formula; space group; case; method; remark; result
LiMg(NH3)2(BH4)3; P63/m; -; DFT-r2SCAN; -; "rms displacement of Li along c at 298 K 0.245 angstrom; rms vibrational amplitude of lithium in a direction perpendicular to c at 298 K 0.198 angstrom; rms displacement of Mg along c at 298 K 0.148 angstrom; rms vibrational amplitude of magnesium in a direction perpendicular to c at 298 K 0.140 angstrom; rms displacement of B along c at 298 K 0.168 angstrom; rms vibrational amplitude of boron in a direction perpendicular to c at 298 K 0.148 angstrom"
AgAsNa₂; Cmcm, No. 63; -; DFT-r2SCAN; -; "ν of the strongest IR band 179 1/cm; IIR of the strongest band 135 km/mol; sum of infrared (IR) band intensities 665 km/mol; max. polar LO freq. 255 1/cm"
omeiite (OsAs2); Pnnm; -; DFT-r2SCAN; -; "√⟨u_a²⟩ of Os at 298 K 0.049 angstrom; rms displacement of Os along the b axis at 298 K 0.047 angstrom; rms displacement of Os along c at 298 K 0.048 angstrom; √⟨u_a²⟩ of As at 298 K 0.054 angstrom; rms displacement of As along the b axis at 298 K 0.055 angstrom; rms displacement of As along c at 298 K 0.060 angstrom"
Hg3ZrS2Cl6; P21/c; -; r2SCAN+rVV10 and r2SCAN; -; "ν of the strongest IR band 277 1/cm; IIR of the strongest band 512 km/mol; sum of infrared (IR) band intensities 3022 km/mol; max. polar LO freq. 357 1/cm"
tetragonal PdS; -; n-type carriers; r2SCAN + SOC; The undoped crystal's own electrons and holes change the coefficient by 10 μV/K or more up to 10¹⁸ per cm³ at 300 K, up to 10¹⁹ at 600 K and up to 10²⁰ at 900 K, and the second set's often at heavier doping and lower temperature too. Those values hang on the gap, and on giving electrons and holes the same relaxation time. r2SCAN usually makes a gap too narrow. HSE06 gives these bands a gap of 0.87 eV; "900 K Seebeck coefficient when doped to 1e+18 carriers per cubic centimeter -103 μV/K; 900 K Seebeck coefficient when doped to 1e+19 carriers per cubic centimeter -107 μV/K; 900 K Seebeck coefficient when doped to 1e+20 carriers per cubic centimeter -123 μV/K"
Co₃O₇Zn; R3̄, No. 148; -; r2SCAN+U; -; "vib. free energy (50 K) 80 meV atom⁻¹; vib. free energy (100 K) 80 meV atom⁻¹; vib. free energy (200 K) 74 meV atom⁻¹; vib. free energy (298 K) 62 meV atom⁻¹; vib. free energy (600 K) -7 meV atom⁻¹; vib. free energy (1000 K) -152 meV atom⁻¹"
half-Heusler RhSnTa; -; -; DFT-r2SCAN; -; mean polar LO phonon energy 31 meV
luzonite-type As₄GaIn₃; P4̄3m, No. 215; -; DFT-HSE06; -; "electronic contribution to the dielectric constant 11.7; index of refraction 3.42; birefringence 0.000; R (below Eg) 0.299; electronic polarizability 39.7 Å³ per formula unit"